First-principles data

DFT-r2SCAN predicts that tetragonal NbAl3 [I4/mmm] (D022 lattice held at a constant hydrostatic pressure of 8 GPa and strained in tension along [001], other stresses relaxed, stress and strain counted from the state at pressure) has a ΔH at tensile strain ε = 1% of 1.5 meV/atom, a ΔH at tensile strain ε = 2.5% of 9.0 meV/atom, a ΔH at tensile strain ε = 5% of 35.0 meV/atom, a ΔH at tensile strain ε = 7.5% of 76.0 meV/atom, a ΔH at tensile strain ε = 10% of 130.1 meV/atom and a ΔH at tensile strain ε = 12.5% of 195.2 meV/atom.